DFT results

## hexagonal GaTe, atomically thin sheet, number of layers: 2
DFT-PBE results
electron affinity: 3.81 eV

## WMoSe<sub>4</sub> [#59], atomically thin sheet, number of layers: 2
PBE+D3(BJ) results
electron affinity: 3.83 eV

## zinc-blende SiGe(1 1 0) [#216], 9.8 Å layer with hydrogen surface passivation
PW91+SOC results
electron affinity: 3.47 eV

## Si2N2O [Cmc21], (010) surface, 5.5 Å film
hybrid DFT (HSE06) results
electron affinity: 3.27 eV

## zinc-blende BP [F-43m], (110) surface, 16.1 Å film
DFT-PBE results
electron affinity: 5.10 eV

## In<sub>2</sub>GaAlN<sub>4</sub>(0 1 0) [#8], film 6.7 angstroms in thickness
DFT-PBE results
electron affinity: 4.45 eV

## InGaSe<sub>2</sub> [#160], atomically thin sheet, number of layers: 3
DFT-PBEsol results
remark: doubtful
electron affinity: 5.00 eV

## B1 AlN(0 0 1), film 10.1 angstroms in thickness
DFT-PBEsol results
electron affinity: 1.44 eV
experimental value: AlN (P63mc): electron affinity 1.9 eV

## 2H-GaSb(10-10), film 11.2 angstroms in thickness
DFT-PBEsol results
electron affinity: 4.10 eV
experimental value: GaSb (zincblende, F-43m): electron affinity 4.03 eV (298 K)

## PbS, slab model of the (001) surface, ~15 Å thick
PBEsol+U results
electron affinity: 3.59 eV

## C(1 1 1) [#227], 6.2 Å layer with hydrogen surface passivation
r2SCAN+D4 results
electron affinity: 0.57 eV

## InSb-I(1 1 0), film 18.8 angstroms in thickness
DFT-PBE results
electron affinity: 4.25 eV
experimental value: electron affinity 4.59 eV (single crystal, (110) face, photoelectric threshold minus gap)